DFT results

With r2SCAN meta-GGA, we obtain for K3SrTlSn3 (space group No. 2) a calculated VBM–CBM gap of 0.7 eV. With HSE06 hybrid DFT, we obtain for Li2SrSiS4 (space group No. 121) a calculated VBM–CBM gap of 3.8 eV. Experiment gives Li2SrSiS4 (I-42m) a band gap of 3.94 eV (tetragonal). With DD-r2SCANH with spin-orbit coupling, we obtain for IrSeBr (space group No. 62) a calculated VBM–CBM gap of 1.0 eV. With DD-RSH-CAM, we obtain for LiBH4 (space group No. 31) a calculated VBM–CBM gap of 9.5 eV. Calculations on Tl2IBr (space group No. 141) with HSE06 hybrid DFT yield a calculated VBM–CBM gap of 2.7 eV. Calculations on Ba3Sb2 (space group No. 164) with r2SCAN meta-GGA yield a calculated VBM–CBM gap of 0.5 eV. Calculations on TmMg2Ir4B (space group P2/m) with r2SCAN meta-GGA (remark: 4f levels left out) yield a calculated VBM–CBM gap of 0.0 eV. Calculations on CaBiCl2 (space group R-3m) with HSE06 hybrid DFT yield a calculated VBM–CBM gap of 1.1 eV. With HSE06 hybrid DFT, we obtain for KCu3O2 (space group No. 164) a calculated VBM–CBM gap of 2.7 eV. Calculations on Fe4ZrN5 (space group No. 119) with r2SCAN meta-GGA yield a calculated VBM–CBM gap of 0.0 eV. Calculations on Si3O4F4 (space group No. 122) with DD-r2SCANH yield a calculated VBM–CBM gap of 12.0 eV. Calculations on K2NaAlP2 (space group No. 72) with HSE06 hybrid DFT yield a calculated VBM–CBM gap of 2.5 eV.